crystal  symmetry  functional  remark  result
MgNb₂O₆  Pbcn  r2SCAN  -  band gap pressure coefficient 7.6 meV/GPa; calculated ∂Eg/∂(ln V) -1.13 eV; calculated volume deformation potential of the minimum direct band gap -1.13 eV; modulus of hydrostatic compression 149 GPa
hexagonal ZnIn₂S₄  P6₃mc  r2SCAN+rVV10  -  band gap pressure coefficient 71.5 meV/GPa; calculated ∂Eg/∂(ln V) -3.53 eV; calculated volume deformation potential of the minimum direct band gap -3.53 eV; modulus of hydrostatic compression 49.4 GPa
Ag2CoGaF7  Imma  r2SCAN+U  -  band gap pressure coefficient -0.8 meV/GPa; calculated ∂Eg/∂(ln V) 0.06 eV; calculated volume deformation potential of the minimum direct band gap 0.06 eV; d ln M/d ln V 0.00; modulus of hydrostatic compression 82.6 GPa
MgNiSnO₄  Imma  r2SCAN+U  -  band gap pressure coefficient 18.7 meV/GPa; calculated ∂Eg/∂(ln V) -2.95 eV; calculated volume deformation potential of the minimum direct band gap -2.95 eV; d ln M/d ln V 0.01; modulus of hydrostatic compression 158 GPa
Cu₂FeGaO₄  P3̄m1  r2SCAN+U  -  band gap pressure coefficient -6.2 meV/GPa; calculated ∂Eg/∂(ln V) 0.97 eV; calculated volume deformation potential of the minimum direct band gap 0.76 eV; d ln M/d ln V 0.06; modulus of hydrostatic compression 157 GPa
Pr₃CBr₅  P1̄  r2SCAN+rVV10  4f levels left out  band gap pressure coefficient -70.8 meV/GPa; calculated ∂Eg/∂(ln V) 1.63 eV; calculated volume deformation potential of the minimum direct band gap 1.25 eV; modulus of hydrostatic compression 23.0 GPa
MgSi₂B₁₂  Pnma  r2SCAN  -  band gap pressure coefficient -8.9 meV/GPa; calculated ∂Eg/∂(ln V) 1.53 eV; calculated volume deformation potential of the minimum direct band gap 1.38 eV; modulus of hydrostatic compression 172 GPa
HgIBr  Cmc21  r2SCAN+rVV10  -  band gap pressure coefficient -240 meV/GPa; calculated ∂Eg/∂(ln V) 2.62 eV; calculated volume deformation potential of the minimum direct band gap 2.61 eV; modulus of hydrostatic compression 10.9 GPa
YScO2Se  P21/m  r2SCAN  -  band gap pressure coefficient 17.5 meV/GPa; calculated ∂Eg/∂(ln V) -1.43 eV; calculated volume deformation potential of the minimum direct band gap -0.67 eV; modulus of hydrostatic compression 82.0 GPa
Mg3TcH7  P63/mmc  r2SCAN  -  band gap pressure coefficient 13.8 meV/GPa; calculated ∂Eg/∂(ln V) -0.89 eV; calculated volume deformation potential of the minimum direct band gap -0.94 eV; modulus of hydrostatic compression 64.6 GPa
KZn₂(HPO₄)(PO₄)  P1̄  r2SCAN  -  band gap pressure coefficient 54.0 meV/GPa; calculated ∂Eg/∂(ln V) -2.38 eV; calculated volume deformation potential of the minimum direct band gap -2.50 eV; modulus of hydrostatic compression 44.0 GPa
CaB₂C₆  Fmm2  r2SCAN  -  band gap pressure coefficient -4.4 meV/GPa; calculated ∂Eg/∂(ln V) 0.43 eV; calculated volume deformation potential of the minimum direct band gap 0.43 eV; modulus of hydrostatic compression 97.2 GPa
Ca3P6O6N8  P-3  r2SCAN  -  band gap pressure coefficient 36.9 meV/GPa; calculated ∂Eg/∂(ln V) -3.49 eV; calculated volume deformation potential of the minimum direct band gap -3.55 eV; modulus of hydrostatic compression 94.4 GPa
Ho₂Cu(SO₄)₂(TeO₃)₂  P1̄  r2SCAN  4f levels left out; 4f moments left out  band gap pressure coefficient 35.1 meV/GPa; calculated ∂Eg/∂(ln V) -2.10 eV; calculated volume deformation potential of the minimum direct band gap -2.11 eV; d ln M/d ln V -0.09; modulus of hydrostatic compression 59.8 GPa
Ba₅NbN₅  Pbcm  r2SCAN  -  band gap pressure coefficient 5.3 meV/GPa; calculated ∂Eg/∂(ln V) -0.35 eV; calculated volume deformation potential of the minimum direct band gap -1.03 eV; modulus of hydrostatic compression 66.3 GPa
ReTe₂Cl₁₂  P1̄  r2SCAN+rVV10  -  band gap pressure coefficient -41.8 meV/GPa; calculated ∂Eg/∂(ln V) 0.61 eV; calculated volume deformation potential of the minimum direct band gap 0.55 eV; d ln M/d ln V 0.05; modulus of hydrostatic compression 14.5 GPa
Ba₄CoNbO₈  Cmmm  r2SCAN+U  -  band gap pressure coefficient -4.1 meV/GPa; calculated ∂Eg/∂(ln V) 0.41 eV; calculated volume deformation potential of the minimum direct band gap -0.04 eV; d ln M/d ln V 0.03; modulus of hydrostatic compression 101 GPa
ordered BaHf₀.₁₂₅Ti₀.₈₇₅O₃  I4mm  r2SCAN  -  band gap pressure coefficient 12.3 meV/GPa; calculated ∂Eg/∂(ln V) -1.53 eV; modulus of hydrostatic compression 124 GPa
NiMnFeO4  Imma  r2SCAN+U  -  band gap pressure coefficient 2.2 meV/GPa; calculated ∂Eg/∂(ln V) -0.41 eV; calculated volume deformation potential of the minimum direct band gap -0.66 eV; d ln M/d ln V 0.26; modulus of hydrostatic compression 191 GPa
C12H11Br2CuN3  P21  r2SCAN+rVV10  -  band gap pressure coefficient -77.6 meV/GPa; calculated ∂Eg/∂(ln V) 0.90 eV; calculated volume deformation potential of the minimum direct band gap 0.81 eV; modulus of hydrostatic compression 11.6 GPa
ZnSnF₆  Fm3̄m  r2SCAN  -  band gap pressure coefficient 7.3 meV/GPa; calculated ∂Eg/∂(ln V) -0.67 eV; calculated volume deformation potential of the minimum direct band gap -0.67 eV; modulus of hydrostatic compression 91.7 GPa
VO(PO4)  P42/mbc  r2SCAN  -  band gap pressure coefficient 63.2 meV/GPa; calculated ∂Eg/∂(ln V) -1.83 eV; calculated volume deformation potential of the minimum direct band gap -1.83 eV; modulus of hydrostatic compression 28.9 GPa
C₅H₅AgN₂O₂  P2₁/c  r2SCAN+rVV10  -  band gap pressure coefficient 40.2 meV/GPa; calculated ∂Eg/∂(ln V) -0.89 eV; calculated volume deformation potential of the minimum direct band gap -0.83 eV; modulus of hydrostatic compression 22.2 GPa
Mn₂Ge₃O₈  C2/m  r2SCAN+U  -  band gap pressure coefficient 22.6 meV/GPa; calculated ∂Eg/∂(ln V) -3.65 eV; calculated volume deformation potential of the minimum direct band gap -3.65 eV; d ln M/d ln V 0.04; modulus of hydrostatic compression 161 GPa
cuspidine-type La₄Ga₂O₉  -  r2SCAN  -  band gap pressure coefficient 25.5 meV/GPa; calculated ∂Eg/∂(ln V) -2.93 eV; calculated volume deformation potential of the minimum direct band gap -3.14 eV; modulus of hydrostatic compression 115 GPa
Ba3SiS5  I4/mcm  r2SCAN+rVV10  -  band gap pressure coefficient -48.9 meV/GPa; calculated ∂Eg/∂(ln V) 2.23 eV; calculated volume deformation potential of the minimum direct band gap 2.23 eV; modulus of hydrostatic compression 45.7 GPa
Cu₂F₅  P1̄  r2SCAN  -  band gap pressure coefficient -19.7 meV/GPa; calculated ∂Eg/∂(ln V) 0.87 eV; calculated volume deformation potential of the minimum direct band gap 0.75 eV; d ln M/d ln V -0.55; modulus of hydrostatic compression 44.3 GPa
BaSiSe₃  C2/m  r2SCAN+rVV10  -  band gap pressure coefficient -64.4 meV/GPa; calculated ∂Eg/∂(ln V) 1.98 eV; calculated volume deformation potential of the minimum direct band gap 3.30 eV; modulus of hydrostatic compression 30.7 GPa
Na2Mg(SO3)2·2H2O  P-1  r2SCAN+rVV10  -  band gap pressure coefficient 145 meV/GPa; calculated ∂Eg/∂(ln V) -3.66 eV; calculated volume deformation potential of the minimum direct band gap -4.01 eV; modulus of hydrostatic compression 25.3 GPa
ordered Ba₀.₅Sr₀.₅O  R3̄m  r2SCAN  -  band gap pressure coefficient -21.9 meV/GPa; calculated ∂Eg/∂(ln V) 1.82 eV; calculated volume deformation potential of the minimum direct band gap 1.82 eV; modulus of hydrostatic compression 83.4 GPa
SrVO3  P21/m  r2SCAN+U  -  band gap pressure coefficient 14.0 meV/GPa; calculated ∂Eg/∂(ln V) -1.09 eV; calculated volume deformation potential of the minimum direct band gap -1.09 eV; d ln M/d ln V 0.08; modulus of hydrostatic compression 77.6 GPa
Ba2TiOF6  Cc  r2SCAN  -  band gap pressure coefficient -5.5 meV/GPa; calculated ∂Eg/∂(ln V) 0.34 eV; calculated volume deformation potential of the minimum direct band gap 0.47 eV; modulus of hydrostatic compression 61.7 GPa